{"formula": "β-MoSi2", "sg": "P6_222, #180", "case": "Se replacing Mo, 1 in 9", "xc": "DFT (r2SCAN)", "lattice parameter a [Å]": 4.659, "c [Å]": 6.562, "relative change in mean atomic volume [%]": 2.828}
{"formula": "tetragonal Fe2B", "sg": "I4/mcm, #140", "case": "Ge replacing Fe, 1 in 16", "xc": "DFT (PBEsol)", "density of states N(E) averaged over approximately E_F ± 0.4 eV [states/eV per atom]": 0.865, "spin polarization near E_F [%]": -9.74, "M_tot per cell [μ_B]": 22.86, "largest local magnetic moment (spin contribution) [μ_B]": 1.758}
{"formula": "thortveitite (Sc2Si2O7)", "case": "Pb replacing Sc, 16.7% Pb", "xc": "DFT (r2SCAN)", "M_tot per cell [μ_B]": 0.999, "largest local magnetic moment (spin contribution) [μ_B]": 0.266}
{"formula": "D03 GaFe3", "case": "Zn replacing Ga, 1 in 8", "xc": "rVV10", "density of states N(E) averaged over approximately E_F ± 0.4 eV [states/eV per atom]": 1.025, "spin polarization near E_F [%]": -34.40, "M_tot per cell [μ_B]": 49.3, "largest local magnetic moment (spin contribution) [μ_B]": 2.368}
{"formula": "AgRh2Hf", "sg": "P4/mmm, #123", "case": "neutral vacant Ag site, 32-atom cell", "xc": "hybrid DFT (HSE06)", "density of states N(E) averaged over approximately E_F ± 0.4 eV [states/eV per atom]": 0.612}
{"formula": "BiPd2", "sg": "P-62m, #189", "xc": "BEEF-vdW", "remark": "doubtful: it includes the strain energy of another functional's geometry", "formation energy [eV/atom]": -0.20}
{"formula": "NiNbHfSi2", "sg": "C2/m, #12", "case": "neutral vacant Hf site, 30-atom cell, from the pure elements", "xc": "DFT (PBEsol)", "defect formation enthalpy ΔH_f [eV]": 3.68}
{"formula": "ZrTi2CrN4", "sg": "P4/mmm, #123", "case": "neutral vacant N site (next to 4 Ti and 2 Zr), 32-atom cell", "xc": "r²SCAN+rVV10", "remark": "doubtful", "M_tot per cell [μ_B]": 11.89}